DFT results

orthorhombic Al5Cu6W (Cmmm) by HSE06 → theoretical band gap E_g 0.0 eV
MnSn6 (Cmcm) by PBEsol+DMFT → largest long-lived d-shell local moment in the paramagnetic state 3.521 Bohr magnetons, largest unscreened (instantaneous) d-shell local moment 3.671 Bohr magnetons